At the harmonic transition-state theory on rev-vdW-DF2 level, the reaction Ni(iPr-dad)2* → Ni(CH3CH(CH3)NCHCHNC(CH3)CH3)(iPr-dad)* + H* on Al/Ni-terminated NiAl(110) (iPr-dad: 1,4-diisopropyl-1,4-diazabutadiene) (remark: this method missed its lab check on barriers) shows a log10 k_fwd (s⁻¹) at 200 °C of 7.1, a log10 k_fwd (s⁻¹) at 300 °C of 8.0, a log10 k_fwd (s⁻¹) at 400 °C of 8.7, a base-10 logarithm of the per-site reverse rate constant in s⁻¹ at 300 °C and unit coverages of -1.7 and a log10 of the reactive sticking probability at 300 °C of -0.8. At the harmonic transition-state theory on optB88-vdW//rev-vdW-DF2 level, the dissociation of adsorbed CH3CH2CH3 into adsorbed CH3CH2CH2 and H on Mo/Si-terminated tetragonal MoSi2(110) (remark: the same calculation in rev-vdW-DF2 missed its lab check on barriers) shows a log10 k_fwd (s⁻¹) at 200 °C of 1.8, a log10 k_fwd (s⁻¹) at 300 °C of 3.6, a log10 k_fwd (s⁻¹) at 400 °C of 4.9, a base-10 logarithm of the per-site reverse rate constant in s⁻¹ at 300 °C and unit coverages of 6.8 and a log10 of the reactive sticking probability at 300 °C of -7.1. At the harmonic transition-state theory on optB88-vdW//rev-vdW-DF2 level, the surface reaction CH3C(O)CC(CH2)O(ads) + O(ads) → CH3C(O)CC(CH)O(ads) + OH(ads) on Ir(211) (remark: the same calculation in rev-vdW-DF2 missed its lab check on barriers) shows a log10 k_fwd (s⁻¹ per site, unit coverages) at 200 °C of -2.9, a log10 k_fwd (s⁻¹ per site, unit coverages) at 300 °C of -0.2, a log10 k_fwd (s⁻¹ per site, unit coverages) at 400 °C of 1.7 and a base-10 logarithm of the per-site reverse rate constant in s⁻¹ at 300 °C and unit coverages of 0.8. At the harmonic transition-state theory on r²SCAN+rVV10//rev-vdW-DF2 level, the reaction W(CH3)2* + H* → W(CH3)* + CH4* on W(110) (remark: the same calculation in rev-vdW-DF2 missed its lab check on barriers) shows a log10 k_fwd (s⁻¹ per site, unit coverages) at 200 °C of -8.4, a log10 k_fwd (s⁻¹ per site, unit coverages) at 300 °C of -4.2, a log10 k_fwd (s⁻¹ per site, unit coverages) at 400 °C of -1.2 and a base-10 logarithm of the per-site reverse rate constant in s⁻¹ at 300 °C and unit coverages of 4.0.